First-principles data

K2MgS2 [Ibam] by DFT-HSE06 -> calculated band-gap energy 3.86 eV
Ni2GeRe2TeO14 [P-31c] by r2SCAN+U+rVV10 -> bulk modulus B 66 GPa